First-principles data

## MoW3Si8 in P2/m, As dopant on a Si site (site 1 of 4), dopant: As, 12.5%
DFT (r2SCAN) results
electronic density of states near the Fermi level (within about 0.4 eV): 0.197 states/eV per atom

## W6C5(010) slab in C2/m, t_film = 9.1 Å
DFT-PBEsol results
surface energy per unit area: 3.06 J/m^2

## monoclinic NaOH, neutral vacancy on the O sublattice, 24-atom host supercell, chemical potentials taken from the elemental phases
TPSS results
remark: doubtful: it includes the strain energy of another functional's geometry
energy of formation: 3.35 eV

## In4Sb3P in P-43m
PBE+D3 results
enthalpy of formation: -0.13 eV/atom

## ZrHfN2(110) slab in P4/mmm, t_film = 9.0 Å
PW91 results
work function φ: 2.14 eV

## In2AsSb in P3m1, Bi substituting for Sb (site 1 of 3), 1 in 9
DFT-PBEsol results
remark: doubtful: it includes the strain energy of another functional's geometry
substitution energy E_sub: 0.35 eV

## AlGaO3(11-20) slab in R3c, t_film = 9.8 Å
DFT (r2SCAN) results
remark: doubtful: it includes the strain energy of another functional's geometry
surface energy per unit area: 1.97 J/m^2

## 1T-HfS2 in P-3m1, atomically thin sheet, 2-layer stack
hybrid DFT (HSE06) results
computed E_g: 1.94 eV
experiment: bulk HfS2 (P-3m1): band gap = 1.9 eV

## Sc3Al2N5 in I4/mmm, (110) surface, 4.3 Å film
DFT-PBEsol results
EA: 2.38 eV

## sinoite (Si2N2O), (010) surface plane, t_film = 5.5 Å
DFT-PBEsol results
valence band maximum below the vacuum level: 6.13 eV

## Bi2Sb2Se3TeS2 in Cm
PBE+D3(BJ) results
volume: 27.3 Å³ per atom

## AlSb(110) slab, t_film = 4.4 Å
LAK results
computed E_g: 1.73 eV
experiment: bulk AlSb (sphalerite, F-43m): band gap = 1.58 eV (300 K, indirect)

## HfZrSe4 in R-3m
MACE-MPA-0 (machine-learned potential) results
volume: 22.0 Å³ per atom

## AlScN2(110) slab in P4/mmm, t_film = 8.7 Å
hybrid DFT (HSE06) results
EA: 1.85 eV

## TiHfSi4 in C2/m
rev-vdW-DF2 results
electronic density of states near the Fermi level (within about 0.4 eV): 0.274 states/eV per atom

## ZnMgCl4 in P2/m, atomically thin sheet, 2-layer stack
PBE+D3 results
EA: 3.41 eV